r2SCAN+D3(BJ) gives a MgOsO4(010) slab [#65] (9.7 Å film) a WF of 5.87 eV.

HSE06 predicts that a TaNbN(11-20) slab [#164] (9.3 Å film) has a WF of 3.56 eV.

PBEsol gives a CaScSe2(110) slab [#123] (14.0 Å film) a WF of 2.69 eV.

PBEsol gives a MgAgP(110) slab [#216] (8.6 Å film) a WF of 3.99 eV.

WC predicts that a (001) film of MgZrSb (about 7 Å thick (on the ordered crystal's own axes)) has a WF of 3.55 eV.

r2SCAN predicts that the (110) surface of L10 FeNi [P4/mmm] (3.5 Å film) has a WF of 4.57 eV.

r2SCAN gives a GdP5(001) slab [#11] (10.4 Å film) (remark: doubtful: the cell's symmetry or starting geometry may have kept it from a lower structure) a WF of 3.79 eV.

HSE06 predicts that a Rh5Ge2Si(100) slab [#55] (10.7 Å film) has a WF of 4.56 eV.

r2SCAN gives a ScFeC2(100) slab [#129] (8.3 Å film) a WF of 3.63 eV.

PBEsol gives a CoGa2(010) slab [#70] (8.7 Å film) a WF of 4.61 eV.

LDA gives the (110) surface of AgSn4Se5 [I4/m] (13.0 Å film) a WF of 4.65 eV.

HSE06 predicts that a (100) film of PtPdZn4 (about 8 Å thick (on the ordered crystal's own axes)) has a WF of 3.75 eV.

HISS predicts that a CrRh8(110) slab [#139] (11.3 Å film) has a WF of 4.94 eV.

HISS gives a TiIr2RhAl4(11-20) slab [#166] (4.3 Å film) (remark: not the ground state; doubtful) a WF of 4.58 eV.

r2SCAN predicts that a MgNi2As(010) slab [#63] (14.4 Å film) has a WF of 3.70 eV.

PBEsol predicts that the (001) surface of RuInO4 [P2/c] (5.2 Å film) (remark: not the ground state) has a WF of 5.41 eV.

r2SCAN gives a FeCoPt2(100) slab [#139] (5.7 Å film) a WF of 4.99 eV.

r2SCAN gives Bi substituting for Se in a sheet of Th2S2SeH2 (1 in 4) a WF of 6.67 eV.

PBEsol gives a CuPtF6(10-10) slab [#148] (5.8 Å film) a WF of 8.45 eV.

PBEsol gives a Fe3B2(101) slab [#127] (7.5 Å film) a WF of 4.63 eV.

r2SCAN gives a (100) film of ScHfSn (about 8 Å thick ({110} on the underlying tetragonal axes)) a WF of 3.82 eV.

r2SCAN gives a BaMg5Pt2(010) slab [#71] (4.1 Å film) a WF of 3.10 eV.

HSE06 predicts that the (100) surface of YPtZnAl2 [I4mm] (8.2 Å film) has a WF of 4.20 eV.

r2SCAN gives a (100)-cut slab of Tc2P3 (about 10 Å thick, with As for the outermost P) a WF of 5.06 eV.